Calculated properties

| Crystal | Symmetry | System | Method | Remark | Result | experiment |
|---|---|---|---|---|---|---|
| fcc platinum | - | - | PBEsol | - | bulk modulus 288 GPa | bulk modulus = 278.3 GPa (298 K, isothermal) |
| orthorhombic Pb<sub>4</sub>Sn<sub>2</sub>P<sub>2</sub>O<sub>13</sub> | No. 44 | - | optB88-vdW | - | hole conductivity effective mass (directional harmonic mean) 0.937 m₀ | - |
| monoclinic ordered W<sub>0.5</sub>Mo<sub>0.5</sub>Si<sub>2</sub> | No. 3 | - | PET-OMat-S (machine-learned potential) | - | atomic volume 13.6 A^3/atom | - |
| MoReSe<sub>4</sub> | - | sheet | PBE | - | lattice constant a 3.250 Å; lattice constant b 5.788 Å; mean nearest-neighbour distance 2.526 Å; thickness d from the bottommost to the topmost atom 3.577 Å | - |
| Li2AgH3 | C2/m | - | SevenNet-0+D3(BJ) (machine-learned potential) | without LO-TO splitting | highest-frequency Γ mode without LO–TO splitting 932 1/cm | - |
| rhombohedral ScAsSe<sub>2</sub>Te | No. 160 | cell parameters taken from ScSbSe<sub>2</sub>Te | vdW-DF-cx | - | theoretical minimum vertical band gap 0.907 eV | - |
| tetragonal ZrNi<sub>4</sub>P<sub>2</sub> | No. 136 | - | PBE | - | lattice constant a 6.928 Å; c-axis length 3.576 Å | - |
| orthorhombic ordered HfGe<sub>0.5</sub>Si<sub>0.5</sub>O<sub>4</sub> | No. 47 | - | LDA | - | CBM effective mass 0.31 m₀ | - |
| trigonal Na<sub>2</sub>PF | No. 143 | -0.75% axial strain in the [0001] direction | AM05 | - | DOS near E<sub>F</sub> (about ±0.4 eV) 0.394 states/eV per atom | - |
| In4AlPAs4 | Cm | -3% biaxial strain in the (010) plane | r²SCAN | - | atomic volume 25.6 A^3/atom | - |
| orthorhombic TiSi<sub>3</sub>C<sub>4</sub> | No. 25 | - | rev-vdW-DF2 | - | mass per unit volume 3.025 g/cm³; mean nearest-neighbour distance 1.742 Å; lattice constant a 3.189 Å; lattice constant b 5.368 Å; c-axis length 5.778 Å; average nearest-neighbor distance at the 3-coordinate Ti site 1.959 Å | - |
| monoclinic Mg<sub>2</sub>CdBeS<sub>4</sub> | No. 8 | - | PBEsol | without LO-TO splitting | highest-frequency Γ mode without LO–TO splitting 503 1/cm | - |